Computed values

| formula | symmetry | case | theory | remark | result |
|---|---|---|---|---|---|
| amorphous Y2Si2O7 | - | reaction Si-O + H2O → Si-OH + H-O of one molecule with one Si-O bond, at one 1.7 Å bond picked for a low product, with the attacked Si bonded to 4 O, and the leaving O to 2 Si and 1 Y at angles of 128° and 139° to the bond, in the product | r2SCAN+rVV10 | a learned potential made the glass; other bonds change too | Bader atomic charge Q of the attacked silicon centre 3.22 e; net Bader charge on the departing O -1.52 e; QTAIM charge of the molecule's O atom -1.50 e; net Bader charge on the transferring H 0.67 e |
| reaction RuO(PhEt)* → Ru(PhEt)* + O* on Ru(10-15) | - | PhEt: ethylbenzene | r2SCAN+rVV10//rev-vdW-DF2 | this method puts whole depositions too far uphill | reaction energy at infinite separation of the adsorbed species -0.72 eV |
| Cu(100) slab, initially bare, with O surface coverage of 7.9 atoms per square nanometre | - | removal of one surface atom as Cu(g), 1.01 nm² cell | r2SCAN+rVV10 | not checked against measurements; an upper bound | removal energy at the easiest site found, with any ligands taken from the surface 4.15 eV |
| a-InGaZnO (In:Ga:Zn = 2:1:2) | - | O atom (bonded to 3 In at 2.09 to 2.23 Å), defect-free, quenched sample 1 | r2SCAN with semicore states | such values missed their lab check; a learned potential made the glass | C_Q(¹⁷O) 5.18 MHz |
| splitting of Co(CH2CHCH2)(CO)2* into Co(CO)2* + CH2CHCH2* on the mixed cobalt/silicon-terminated CoSi(100) surface | - | - | RPBE//rev-vdW-DF2 | - | transition-state energy relative to the adsorbed reactant 0.54 eV |
| amorphous SiO2 with 4.1×10¹⁴ OH/cm² | - | reaction O-H* + MoCl5 → O-MoCl4* + HCl, 1.45 nm² cell | r2SCAN+rVV10 | one patch of a glass that a learned potential made; the slab has a lower form | dTS(H–Cl) of the bond formed in the reaction 1.31 Å; dTS(Mo–O) of the bond formed in the reaction 1.96 Å; dTS(O–H) of the bond cleaved in the reaction 1.83 Å; dTS(Mo–Cl) of the bond cleaved in the reaction 3.37 Å; minimum possible magnitude of the transition state's imaginary frequency 44 1/cm; ZPE correction to the transition-state energy, relative to the separated reactants -0.08 eV |
| otherwise H-covered 4H-SiC(000-1) with bilayer steps | - | reaction CH3* + H* → CH4(g) (recombinative desorption) at an atom of a step's edge and the lower terrace's nearest (Si-CH3 and C-H), 2.62 nm² cell | rev-vdW-DF2//r2SCAN+rVV10 | r2SCAN+rVV10 missed its lab check on barriers; a state with two lone dangling bonds may have a lower, spin-polarized form | activation energy barrier (Ea) 3.09 eV; reverse barrier height with respect to the products in their adsorbed state 0.21 eV; max(Ej − Ei) over all states i and later states j of the reaction path, including the desorbed state 3.13 eV |
| Mo | Im-3m | atomic carbon adsorbed on the (110) surface, unreconstructed, with the step along [1-11], on the vicinal (5 4 -1) surface with terraces 11.5 Å wide, one C per 8.1 Å of step, with C in the terrace's middle, bonded to 4 Mo of the terrace | PBEsol | - | Δz above the unrelaxed top layer of the terrace 0.35 Å; minimum C-Mo distance 1.97 Å |
| F_O defect in a-In-Ga-Zn-O with a cation ratio of In:Ga:Zn = 1:4:1 | - | at an O site originally bonded to Ga at 1.80 Å, Ga at 1.81 Å, Ga at 2.03 Å, Fermi level at the conduction band minimum, against ½F2 and ½O2 | HSE06 | a learned potential made the glass; not checked against measurements; one site in one model; the ion has left its site, so it's more like an interstitial near a neutral vacancy | formation energy of the defect in the -1 charge state 0.42 eV |
| BN | F-43m | Si_i center, neutral | HSE06 (partly with r2SCAN force constants) + T-matrix and Boltzmann transport | the same calculation in r2SCAN missed its lab check; from a small supercell, whose images affect the defect strongly | lattice contribution to the thermal conductivity at 300 K with 1 × 10¹⁷ defects per cm³ 900 W/(m·K); phononic thermal conductivity at 300 K with 1 × 10¹⁸ defects per cubic centimeter 856 W/(m·K); 300 K lattice thermal conductivity at a defect density of 1E19 cm-3 625 W/(m·K); phononic thermal conductivity at 300 K with 1 × 10²⁰ defects per cubic centimeter 246 W/(m·K) |
| the reaction TaH2Cp2* → TaH2(Cp)* + (Cp)* on Si-terminated TaSi2(10-12) | - | - | harmonic transition-state theory on r2SCAN+rVV10//rev-vdW-DF2 | the same calculation in rev-vdW-DF2 missed its lab check on barriers; the surface itself rearranges; the barrier may be far too high, as the path may not begin at the reactant's lowest pose | log10 of the reverse rate coefficient in s⁻¹ per surface site at 300 °C, for unit coverages of the reacting species -7.2 |
| the reaction CH2CHCHCH2* + O* → CH2CHCCH2* + OH* on Rh(211) | - | - | optB88-vdW//rev-vdW-DF2 | the same calculation in rev-vdW-DF2 missed its lab check | activation energy relative to the separately adsorbed reactants 1.75 eV |